Simulation summary

| formula | space group | functional | average volume per atom [Å3/atom] |
|---|---|---|---|
| monoclinic Al₂AgO₃Cl | Cm | r2SCAN meta-GGA | 14.6 |